Computed values

## Be(0001) [P6$_3$/mmc] on HfN(100) [Fm-3m], fit 2
r2SCAN+rVV10 results
work of interfacial separation: 2.68 J/m2
shortest interatomic distance across the interface: 1.82 Å
work function difference (film minus the substrate): 3.27 eV

## amorphous P0.9Al0.1O2.4 on GaN
r2SCAN with hybrid band edges results
remark: a learned potential made the glass
VBO (semiconductor relative to the insulator): 1.03 eV

## BeTe(100) [F-43m] on a SrZnF$_4$(001) [I4$_1$/a] substrate
r2SCAN+rVV10 with HSE06 band edges results
VBO (film relative to the substrate): 7.36 eV
CBO (film relative to the substrate): 2.08 eV

## AlN(10-10) [P6$_3$mc] on a CsAu(100) [Pm-3m] substrate
r2SCAN+rVV10 with HSE06 band edges results
VBO (film relative to the substrate): -1.33 eV
CBO (film relative to the substrate): 3.24 eV

## MoSe$_2$/SiH heterobilayer
r2SCAN+rVV10 with HSE06 band edges results
CBO (top layer relative to the bottom layer): -1.17 eV

## Pt(111) [Fm-3m] on Nd(0001) [P6$_3$/mmc]
r2SCAN+rVV10 results
work of interfacial separation: 4.66 J/m2
shortest interatomic distance across the interface: 2.66 Å
work function difference (film minus the substrate): 2.50 eV

## ZrSe$_3$/WTeS heterobilayer
r2SCAN+rVV10 results
binding energy between the layers: 17.3 meV/Å²
interlayer distance d: 3.42 Å
interface dipole energy: -0.0407 eV

## RhTe$_2$ contact to ML SnS$_2$
r2SCAN+rVV10 with HSE06 band edges results
remark: this method failed a lab check: a barrier's change between two contacts, against spectra
electron barrier height: 0.300 eV
hole barrier height: 2.16 eV

## KTaO$_3$(110) [Pm-3m] on a Si$_3$N$_4$(10-10) [P6$_3$/m] substrate
r2SCAN+rVV10 with HSE06 band edges results
VBO (film relative to the substrate): -1.82 eV
CBO (film relative to the substrate): -4.18 eV

## PbS(100) [Fm-3m] on a SrHfO$_3$(101) [Pnma] substrate, fit 2
r2SCAN+rVV10 with HSE06 band edges results
VBO (film relative to the substrate): 2.85 eV
CBO (film relative to the substrate): -2.45 eV

## Ni$_3$B(011) [Pnma] on Ru(10-10) [P6$_3$/mmc]
r2SCAN+rVV10 results
work of interfacial separation: 5.19 J/m2
shortest interatomic distance across the interface: 2.15 Å
work function difference (film minus the substrate): -0.0189 eV

## InGaSb$_2$(100) [P-4m2] [zincblende (110)] on a CuAlO$_2$(01-12) [R-3m] substrate
r2SCAN+rVV10 with HSE06 band edges results
VBO (film relative to the substrate): 1.63 eV
CBO (film relative to the substrate): -1.76 eV